Calculations on a Hf atom (bonded to 7 O at 2.08 to 2.26 Å; 5.5 Å into the monoclinic HfO2(010) from the electrode's outer plane) in a stack of TiN(001)/m-HfO₂(010)/TiN(001) stack with 7.5 extra O atoms per nm² with r2SCAN ΔSCF (remark: atoms' shifts narrowly missed their lab check; one small model of the interface; the oxide's binding energies are probably too high) yield a difference of the Hf 4f binding energy from that of gaseous HfF4 (the solid's counted from the Fermi level, and the gas's from the vacuum level) of -8.47 eV.